First-principles data

HSE06 run on Cu3AsSe4 (P-43m) finished: wavenumber of the lowest-lying optical phonon at the Brillouin zone centre (negative if imaginary) = 55.89 cm^-1
PET-MAD-S 1.6 (machine-learned potential) run on Rh7Sn (Fm-3m) finished: longitudinal wave speed c_L in a polycrystal = 5.586 km s⁻¹, speed of sound (shear waves, polycrystal) = 3.059 km s⁻¹, Debye temperature from elastic constants = 418.3 K
PBEsol run on Mg6La4CdAg (Fmm2) finished: formation enthalpy = -0.15 eV/atom
HSE06+D3(BJ) run on As2S2Se (R3m) finished: calculated lowest direct band-gap energy E_dir = 1.011 eV, harmonic average of the effective mass of holes over crystal directions = 0.439 mₑ
PET-MAD-S 1.6+D3(BJ) (machine-learned potential) run on Hf2PtS5Se (P3m1), -1% uniaxial strain along [1-100] (remark: without LO-TO splitting) finished: highest optical phonon frequency at Γ = 339 cm^-1
r2SCAN run on In6P3AsSb2 (P3m1), uniaxial strain ∥ [1-100]: -1.5% (remark: without LO-TO splitting) finished: highest optical phonon frequency at Γ = 320 cm^-1
PBEsol+SOC run on Ga2Cr4VTa (I4/mmm) (remark: doubtful) finished: density of states N(E) averaged over approximately E_F ± 0.2 eV = 1.069 states/eV per atom, maximum site-projected spin moment = 1.572 Bohr magnetons, largest single-atom μ_orb (magnitude) = 0.027 Bohr magnetons
HISS run on ZnCdGe (Cmcm) (remark: doubtful: the cell's symmetry or starting geometry may have kept it from a lower structure) finished: density of states N(E) averaged over approximately E_F ± 0.2 eV = 0.245 states/eV per atom
PBEsol run on Au2LaSrSb2 (P-3m1) (remark: doubtful) finished: unscreened plasma frequency along c = 1.391 eV, out-of-plane (c-axis) ρλ product = 91.17 10⁻¹⁶ Ω m²
HSE06 run on HfMoZrCN2 (Cmcm) finished: formation enthalpy = -0.99 eV/atom
r2SCAN run on LuCoBN (P4/nmm) finished: phonon-limited in-plane resistivity ρ_ab at 300 K = 13.89 μΩ-cm, e-ph resistivity at 300 K (I ∥ c) = 17.43 μΩ-cm, electron-phonon coupling strength λ = 0.106, electron mean free path at 300 K = 22.01 nm
HSE06 run on CuHgCa2P2 (P-6m2) finished: calculated band gap = 0.00 eV
MACE-MPA-0 (machine-learned potential) run on Co6MoNb (P4/mmm) finished: stiffness matrix element C44 = 130.5 GPa, ν_H = 0.290, longitudinal wave speed c_L in a polycrystal = 6.028 km s⁻¹, speed of sound (shear waves, polycrystal) = 3.279 km s⁻¹, Debye temperature from elastic constants = 475.0 K
vdW-DF-cx run on ordered Hf0.5Zr0.5TaSe4 (C2/m) (remark: doubtful: it includes the strain energy of another functional's geometry) finished: enthalpy of mixing ΔH_mix from the P-3m1 end members HfTaSe4 and ZrTaSe4 = -0.011 meV atom⁻¹
rev-vdW-DF2 run on BiPb2Be2Sb3 (C2) finished: calculated band gap = 0.00 eV
PET-OMAD-S (machine-learned potential) run on lithia (Li2O) (Fm-3m), uniaxially strained by +4.5% along [001], zero transverse strain finished: strain energy = 9.978 meV atom⁻¹, uniaxial stress (tension positive) = 8.760 GPa